Simulation summary

r²SCAN+U+rVV10 predicts that monoclinic Ta2VO7 [C2, #5] (remark: the magnetic order is undecided) has a largest atomic moment of 0.77 μB, a magnetisation of 0.09 T and a lead of parallel spins over the best other order of 0.0 meV per magnetic atom.